trigonal SnZrNiO$_6$ (space group P321, #150) by r2SCAN+U+rVV10 → calculated band gap E$_g$ 1.8 eV
Zn5MnO5(OH)6F (space group P3m1) by r2SCAN meta-GGA → total magnetic moment per atom 0.0 μ_B/atom